First-principles data

Within PET-OMat-S (machine-learned potential), a tantalum-for-titanium substitution (TaTi) (site 1 of 3) in TiSiC2 (No. 156) (1 out of 9) is found to have a substitution energy E_sub of 0.07 eV.
HfSTe (No. 156) was studied in PBE+D3(BJ), where its average volume per atom equals 25.1 Å^3/atom.
Within DFT (PBEsol), a neutral vacant silicon site (VSi) (site 4 of 6) in SiGe (No. 1) (supercell size: 24 atoms, chemical potential limit: Ge-rich) is found to have a formation enthalpy of 2.50 eV.
TiGe2O6 (No. 5) was studied in SCAN (remark: doubtful: it includes the strain energy of another functional's geometry), where its formation energy per atom equals -2.24 eV/atom.
Within DFT (LDA), a neutral zinc self-interstitial (Zn_i) in 6H-zinc(II) sulfide (36-atom simulation cell) is found to have a largest displacement of a host atom of 0.124 Å.
Within MACE-MPA-0 (machine-learned potential), Ag substituting for Cd in Lu2CdS4 (I41/amd) (1 in 4) is found to have a substitution energy E_sub of 1.13 eV.
A chlorine-for-oxygen substitution (ClO) (next to 1 Fe and 1 Nb) in BFN (Ba2FeNbO6) (No. 123) (4.17% Cl substitution) was studied in DFT (r2SCAN) (remark: not the ground state), where its density of electronic states g(E) within roughly 0.4 eV on either side of the Fermi level equals 0.180 states/eV per atom, its spin polarisation near the Fermi level equals -62.48 %, its total spin moment m_s of the cell equals 18.01 μB and its largest on-site spin moment equals 3.895 μB.
In the lab, TiSi2 (Fddd) shows a work function of 3.95 eV. The (010) surface of C54 TiSi2 (Fddd) (4.1 Å film) was studied in DFT (LDA), where its E_vac − E_F equals 4.62 eV.
The (110) surface of Pb5SSe4 (I4/mmm) (6.1 Å film) was studied in PET-OMat-S (machine-learned potential), where its surface energy per unit area equals 0.10 J/m^2.
A titanium-for-aluminum substitution (TiAl) (site 3 of 6) in GaAl6P7 (No. 8) (1 out of 18) was studied in DFT (PBEsol), where its substitution energy E_sub equals 1.03 eV.
Within DFT (r2SCAN), Al5Ga3As4Sb4 (No. 6) is found to have a ρ of 4.504 g/cm³, an average nearest-neighbour interatomic distance of 2.525 Å, a lattice parameter along the a axis of 7.255 Å, a b of 4.192 Å, a c of 13.92 Å and an angle β between the conventional lattice vectors a and c of 100.1 deg.
NbW2V3C3 (No. 146) was studied in DFT (PBEsol), where its formation energy per atom equals -0.42 eV/atom.
Experiment gives Ga (Cmce) a mean surface energy of 0.77 J/m² (293 K). The (010) face of gallium (Ga) (No. 64) (t_film = 15.5 Å) was studied in PBE+D3(BJ) (remark: doubtful: it includes the strain energy of another functional's geometry), where its surface energy per unit area equals 1.13 J/m^2.
Within DFT (r2SCAN), the (111) surface of L12 Pt3Fe (Pm-3m) (4.5 Å film) (remark: not the ground state) is found to have a density of electronic states g(E) within roughly 0.2 eV on either side of the Fermi level of 0.888 states/eV per atom, a spin polarisation near the Fermi level of -31.34 % and a largest on-site spin moment of 3.497 μB.
Within DFT (PBEsol), a neutral vacant aluminum site (VAl) (next to 8 Al, 2 Mo and 2 Ti) in TiMoAl6 (No. 12) (24-atom simulation cell) is found to have a density of electronic states g(E) within roughly 0.4 eV on either side of the Fermi level of 0.407 states/eV per atom.
Within EAM (force field), the FeCo (11-20) surface (No. 187) (t_film = 7.3 Å) is found to have a surface energy per unit area of 2.02 J/m^2.